Calculated properties

| formula | case | method | remark | E_seg at the most favorable segregation site, relative to a substitutional site in bulk Cu (negative if bound) [eV] |
|---|---|---|---|---|
| grain-boundary Bi in fcc Cu (Σ7 twist, (111) plane) | solute coverage of one atom per 1.16 nm² | r2SCAN | this method missed its lab check | -0.53 |